Computed values

Y2MoO6 (No. 142), single Mo ↔ Y site swap, charge: 0 by r²SCAN => antisite pair formation energy (nearby sites) 1.92 eV
Cu2RuO5(10-1) surface (No. 12), terminated by O over O by r²SCAN => surface energy 0.23 J/m²
CaSc2S4 (No. 62), S_i by HSE06 (remark: further charges may be stable) => ε(0/2-) − Ev 2.05 eV, Ec − ε(0/2-) 0.22 eV
IrPSeS3 (No. 12) by r2SCAN+rVV10 => E_exf 18.4 meV/Å^2, E_exf 65 meV atom⁻¹, monolayer ionization potential 5.94 eV
A-type La2O3, Hf_La-Si_La complex by PBE0 (remark: the host may rearrange around Hf_La–Si_La(0)) => ε(2+/0) − Ev 4.85 eV
Ba4Bi2O (No. 107), V_Ba, site multiplicity 4, Wyckoff letter b, coordinates 0, 0.5, 0.16 by HSE06 (remark: further charges may be stable) => ε(-/2-) − Ev 0.04 eV, Ec − ε(-/2-) 1.03 eV
MgSnAsP (No. 24), Al_Mg by r2SCAN+rVV10 with HSE06 band edges => ε(+/0) − Ev 1.70 eV, Ec − ε(+/0) 0.02 eV
Rb5InPb8(01-12) surface (No. 166), terminated by RbPb over Rb by r²SCAN => isotropic surface stress f (tensile positive) 0.1 N/m
Tb2Ti2O5S2 (No. 139), F_O, at (0, 0.5, 0.1), Wyckoff 8g, synthesis conditions most conducive to this defect by r2SCAN with HSE06 band edges (remark: further charges may be stable) => formation energy ΔEf with the Fermi level at the center of the bandgap -0.16 eV
Si, Fe_i migration, diamond-cubic, singly positive, unpaired electrons: 3 by r²SCAN (remark: The lowest form's or the saddle's largest moves, in the smaller cell and then in HSE06, add up to over 0.8 Å, so HSE06's value is less sure) => 3D migration barrier 0.60 eV
TlBaVO4(001) surface (No. 62), terminated by Ba over 2 O, from the bulk band edges by r²SCAN => electron affinity χ 0.93 eV
Bi12SnO20 (I23), Sn on Bi's site, in the growth that favours it most by r2SCAN with HSE06 band edges => formation energy ΔEf with the Fermi level at the center of the bandgap 1.24 eV